Al₂O₃ on a 4H-SiC(0001) substrate, O atom (bonded to 1 C at 1.44 Å and 1 Al at 1.75 Å with an angle of 138°; 2.4 Å from the defect's centre; 0.5 Å into the amorphous Al2O3 from the interface at the C face (000-1) of 4H-SiC) at an O vacancy (charge -1; spin moment 1 μB; 1.8 Å into the amorphous Al2O3 from the interface at the C face (000-1) of 4H-SiC) in a stack
functional: r2SCAN ΔSCF on HSE06 geometries
remark: atoms' shifts narrowly missed their lab check; one small model of the interface; the mean of any spin-split line
O 1s chemical shift from the average binding energy in the bulk-like region of the amorphous Al₂O₃ in the absence of the defect: -0.84 eV

ZB gallium monoarsenide, Nᵢ, charge-state-specific ground-state geometry
functional: DFT-HSE06
remark: the spin is unsure; a charge isn't stable at this strain
charge transition level ε(+1/0) relative to the VBM at +2% biaxial strain in the (001) plane, most favorable defect orientation: -0.036 eV

HfO₂ (orthorhombic, Pca21, polar) with 3.12% of the anions replaced by Se, stress-free Hf₃₂O₆₂Se₂ supercell, lowest-barrier unconstrained polarization reversal pathway found in 32 f.u.
functional: DFT-PBEsol
remark: not checked against measurements; the path passes a structure below both polar states
switching barrier Eb: 26.4 meV per formula unit

alpha-gallium mononitride, V_Ga–Mn_Ga pair, charge-state-specific ground-state geometry
functional: DFT-r2SCAN
remark: the spin is unsure; not checked against measurements
relaxation volume in charge state +1 with the Fermi level at the valence band maximum: 1.0 Å³
ΔV_rel (q = +1, EF = EC): 6.7 Å³
biaxial strain coefficient of the formation energy ((001) plane, tensile strain positive) in charge state +1, Fermi energy at the valence-band maximum: -62 meV/%
strain derivative of the defect formation energy for uniaxial stress along [100] (tensile strain positive), charge state +1, EF at the VBM, minimum over defect orientations: -41 meV/%
max ∂E_form/∂ε for [100] uniaxial stress, tension positive, maximum taken over orientations, charge state q = +1, εF = VBM: 7 meV/%

surface-hydroxylated m-ZrO₂(1̄11) (4.5 OH_br/nm²), F atom (bonded to H, and to Zr of the surface; donating an H bond to O) of intact adsorbed HF, coverage = 0.75/nm2
functional: r2SCAN ΔSCF on r2SCAN+rVV10 geometries
remark: its lab check passed, but had no case like this; at best metastable, as a reacted form is lower
F 1s BE (vs. E_vac of the adsorbate-free surface, one-point calibration to experiment): 690.26 eV

Al(Me-amd)(C2H5) adsorbed on Al/Ru-terminated RuAl(110), Me-amd: N,N'-dimethylacetamidinate
functional: rev-vdW-DF2
longest C–N bond in the adsorbed species: 1.47 angstrom

reaction Al(CH3)(Cp)* → Al(CH3)* + (Cp)* on Al-terminated NiAl(100)
functional: harmonic transition-state theory on optB88-vdW//rev-vdW-DF2
remark: the same calculation in rev-vdW-DF2 missed its lab check on barriers; no saddle, as the path falls straight to the products
log10 of the backward rate constant in site⁻¹ s⁻¹ at 300 °C and unit coverages: 1.7

OH-terminated α-cristobalite SiO₂(101), 4.9 single SiOH/nm², reaction O-WF5* + H2 → O-WHF4* + HF (co-reactant's ligand exchange; following O-H* + WF6 → O-WF5* + HF; the grafted W is bonded to one O of the surface), in-plane supercell area 1.63 nm²
functional: transition-state theory on RPBE//r2SCAN+rVV10
remark: r2SCAN+rVV10 missed its lab check on barriers
common logarithm of the barrier-crossing frequency per free site, in s⁻¹, from the gas at 1 Torr and 100 °C: -22.5
common logarithm of the barrier-crossing frequency per free site, in s⁻¹, from the gas at 1 Torr and 200 °C: -17.0
common logarithm of the barrier-crossing frequency per free site, in s⁻¹, from the gas at 1 Torr and 300 °C: -13.4
common logarithm of the barrier-crossing frequency per free site, in s⁻¹, from the gas at 1 Torr and 400 °C: -11.0

monoclinic hafnium(IV) oxide [P2₁/c], Zr_Hf–S_O pair, charge +1, spin 1/2, on the O site with 3 Hf at a mean 2.08 Å, about C1 symmetry, nucleus: Hf with 6 O at 2.05 to 2.25 Å and 1 S at 2.43 Å, 2.43 Å from the atom with the most spin
functional: r2SCAN on HSE06 geometries
remark: this charge is never the stable one
Voronoi spin population of the atom: 0.013 electrons

alpha-Al2O3 [R-3c], Si on Al's site next to interstitial H, net spin 0 μB at charge 0 and 1 μB at charge -1
functional: DD-r2SCAN
remark: from an extrapolated curve; such barriers missed their lab check, and real ones can be far lower
ΔEb for electron capture, q = 0 (classical, from potential energy curves along the configuration coordinate): 0.06 eV

Ga₂O₃ in the amorphous state, O atom (bonded to 3 Ga; 2.45 Å from the defect) (the higher in coupling of 2 such) at interstitial H (charge -1; as a hydroxyl; nearest metals Ga at 2.5 Å, Ga at 2.6 Å, Ga at 3.1 Å, Ga at 3.1 Å and Ga at 3.2 Å)
functional: LAK on r2SCAN geometries
remark: such values missed their lab check; a learned potential made the glass; metals trap two of the electrons; includes a lasting rearrangement of the glass
¹⁷O quadrupole coupling C_Q (eQV_zz/h): 6.51 MHz

interstitial H near the interface of Al2O3 on Ge(001), 0.2 Å into the Ge from interface 1, the upper (001) face of Ge against Al2O3, bonded to 1 O at charge +1, bonded to 1 Ge at charge -1
functional: HISS
remark: one site in one model; one charge is only metastable; not converged with the cell's size; its depth differs with its charge; the same calculation in HSE06 missed its lab check
ε(+1/0) − E_VBM, Ge: 1.65 eV